Calculated properties

PBEsol run on Ru6Zn2Si3Ge [I4mm] finished: ΔE_f = -0.43 eV per atom
r2SCAN run on In2Au4PBi [I4/mmm] finished: ΔE_f = 0.01 eV per atom
r²SCAN+rVV10 run on YAlSi2O7 [C2] finished: ΔE_f = -3.36 eV per atom
r²SCAN+D3(BJ) run on Cu₂SbAsS₈ [C2] finished: ΔE_f = -0.06 eV per atom
rSCAN run on ordered Ca₀.₅Sr₀.₅S₀.₅Te₀.₅ [R3m] finished: ΔE_f = -2.15 eV per atom
r²SCAN+SOC run on Fr₂CdH₄ [I4/mmm] finished: ΔE_f = -0.13 eV per atom
r2SCAN run on Au₂InAg₂Sb [P4̄m2] finished: ΔE_f = -0.06 eV per atom
mBEEF run on Ta₂CoNi₃ [R3̄m] finished: ΔE_f = -0.21 eV per atom
rev-vdW-DF2 run on ordered HfSnTe₂.₅S₁.₅ [P1] (remark: doubtful: it includes the strain energy of another functional's geometry) finished: ΔE_f = -0.73 eV per atom
HSE06 run on 2H delafossite silver aluminate (remark: doubtful: it includes the strain energy of another functional's geometry) finished: ΔE_f = -2.07 eV per atom
PBEsol+D3(BJ) run on CsSrInCl₆ [P312] (remark: doubtful: it includes the strain energy of another functional's geometry) finished: ΔE_f = -1.90 eV per atom
r2SCAN run on BaCdB₂O₅ [C2] finished: ΔE_f = -2.51 eV per atom
r2SCAN run on Zn₄SnS₅ [I4/mmm] finished: ΔE_f = -0.57 eV per atom
PBEsol run on Al2Co3RhNi2 [Fmmm] finished: ΔE_f = -0.29 eV per atom
rev-vdW-DF2 run on CaZnGeH [P4/nmm] (remark: doubtful: it includes the strain energy of another functional's geometry) finished: ΔE_f = -0.44 eV per atom
PBEsol run on Cs₂NaTaTe₂Se₂ [C2] finished: ΔE_f = -0.88 eV per atom